Computed values

compound & functional & remark & segregation energy from its most stable site in bulk Rh (negative if bound) [eV] \\
\hline
S diffusion along the fcc Rh Σ3[1-10](111) STGB & PBEsol & the same calculation in r2SCAN missed its lab check & -0.10 \\